DFT results

Rh5Cu2 in Immm, orthorhombic / MS-B86bl / N(E) within ~0.4 eV of E_F: 1.220 states/eV per atom
KGaH2 in Cmcm, orthorhombic, (001) facet, 9.0 Å film / r2SCAN+D3(BJ)-ATM+SOC (remark: doubtful: it includes the strain energy of another functional's geometry) / surface energy σ: 0.63 J/m²
ordered In0.875Ga0.125As in Cmm2, orthorhombic, neutral V_As (site 4 of 4), 32-atom cell / r²SCAN / average nearest-neighbor outward relaxation at the defect site: -0.167 Å / maximum atomic displacement in the host lattice: 0.674 Å
FePt2Ga in I4/mmm, tetragonal / LDA / N(E) within ~0.2 eV of E_F: 1.021 states/eV per atom / Fermi-surface average of v_F: 2.506 10⁵ m/s / spin polarization around the Fermi energy: -73.50 % / largest on-site spin moment: 2.735 μB
Ti8C5O3 in R-3m, rhombohedral, neutral V_Ti (next to 4 C and 2 O), 32-atom cell / HSE06 / N(E) within ~0.4 eV of E_F: 0.234 states/eV per atom
Ta5NbMo6 in Immm, neutral B interstitial, 24-atom cell, from the pure elements / r2SCAN+SOC (remark: doubtful: it includes the strain energy of another functional's geometry) / E_f: 1.22 eV
Zr8C4O3 in C2/m, monoclinic, neutral V_Zr (next to 3 C and 2 O), 30-atom cell, from the pure elements / r2SCAN+SOC (remark: doubtful: it includes the strain energy of another functional's geometry) / E_f: 3.59 eV
Zr3Pd2Al in P4/mmm, tetragonal, Y_Zr (next to 4 Al, 4 Pd and 4 Zr), 1 in 12 / rev-vdW-DF2 / N(E) within ~0.4 eV of E_F: 0.906 states/eV per atom
Na4OI2 in I4/mmm, (100) surface, 9.3 Å film / r2SCAN+D4 / electron affinity (EA): 1.84 eV
Te2Se in R3m, rhombohedral / r2SCAN+D3(BJ) / computed largest gap near E_F: 0.610 eV / computed HOMO-LUMO energy gap ΔE_HL: 0.610 eV
Ba2Sr3InGa5 in P-6m2, Y substituting for Sr (14-fold site), 1 in 12 / r²SCAN / a-axis lattice constant: 5.867 Å / length of lattice vector c: 10.73 Å / average distance from the impurity site to the 14 nearest atoms: 3.417 Å / atomic volume change ΔΩ/Ω_0: -1.377 %
RbBr4 in P1, Na substituting for Rb (9-fold site), 1 in 6 / PBEsol / computed largest gap near E_F: 1.928 eV / computed HOMO-LUMO energy gap ΔE_HL: 1.928 eV
HfIrRh2 in P4/mmm, tetragonal / r²SCAN / a-axis lattice constant: 3.922 Å / length of lattice vector c: 3.931 Å
CoNi2Ga6 in P-3m1, Au substituting for Ni, 1 in 8 / r²SCAN / N(E) within ~0.4 eV of E_F: 0.496 states/eV per atom
Mg2Sc2Ag3 in R-3m, (10-11) surface, 8.1 Å film / HSE06 / N(E) within ~0.2 eV of E_F: 0.504 states/eV per atom
Zr2FeIn in P4/mmm, tetragonal, (110) facet, 4.4 Å film / r²SCAN (remark: doubtful) / N(E) within ~0.2 eV of E_F: 0.748 states/eV per atom / largest on-site spin moment: 2.338 μB
In3P2Sb in Cm, monoclinic, Ga_In (site 1 of 6), 1 in 18 / MS0 (remark: doubtful: it includes the strain energy of another functional's geometry) / substitutional energy: 0.06 eV
Y3MoC3 in Cmcm, orthorhombic / r²SCAN / a-axis lattice constant: 8.826 Å / b lattice parameter: 10.57 Å / length of lattice vector c: 5.156 Å
Ge4Sn4SeS3Te4 in Pm, monoclinic / r²SCAN (remark: doubtful: it includes the strain energy of another functional's geometry) / alloy formation enthalpy from the R3m parent compounds GeSnSTe and GeSnSeTe: 1.050 meV per atom
NaHgSe in C2/m, (010) surface, 13.4 Å film / PBEsol / valence band maximum below the vacuum level: 4.82 eV
NbCo in P2/m, monoclinic / r²SCAN / cell volume per atom: 13.9 A^3/atom
Rh2O3(II)-type Fe2O3 in Pbcn, orthorhombic, Sn_Fe, 1 in 16 / r²SCAN / net spin magnetisation per cell: 66 μB / largest on-site spin moment: 4.036 μB
LaZrPd2 in P4/mmm, (110) surface, 7.1 Å film / PET-OMat-S (machine-learned potential) / surface energy σ: 0.83 J/m²
Th3P4-type Pa3As4, Si_As, 1 in 16 / r²SCAN / N(E) within ~0.4 eV of E_F: 1.625 states/eV per atom
NaLi3NpO5 in Cm, monoclinic / PBEsol / cell volume per atom: 10.6 A^3/atom
Co7P4 in P-6m2, neutral Co-on-P antisite (9-fold site), 33-atom cell / PBEsol+DMFT / long-time d-shell moment in the paramagnet (maximum over sites): 1.474 μB / largest instantaneous d-electron local moment: 1.869 μB
Li2MoOF5 in Cm, monoclinic / N12 / largest on-site spin moment: 0.864 μB
alpha-Ti2O3, Ge_Ti, 1 in 16 / LDA / N(E) within ~0.4 eV of E_F: 0.512 states/eV per atom
Ca2TaPt3Si4 in P-4m2, tetragonal / r²SCAN / N(E) within ~0.4 eV of E_F: 0.372 states/eV per atom
Cs4AcY3Te8 in C2/m, monoclinic / MACE-MPA-0 (machine-learned potential) / polycrystalline shear modulus in the Voigt-Reuss-Hill approximation: 14.78 GPa / isotropic Young's modulus in the Voigt–Reuss–Hill (VRH) scheme: 37.19 GPa / highest Γ-point phonon frequency of the simulation cell: 173.7 cm^-1 / alloy formation enthalpy from the P63/mmc parent compounds CsAcTe2 and CsYTe2: 11.31 meV per atom / Poisson's ratio (Hill): 0.258 / polycrystalline P-wave velocity: 2.989 km/s
MoPd3Se8 in R-3, rhombohedral / SevenNet-l3i5 (machine-learned potential) / bulk modulus K: 87 GPa
SrRu2Ge2 in I4/mmm, tetragonal / r²SCAN / computed bandgap energy: 0.00 eV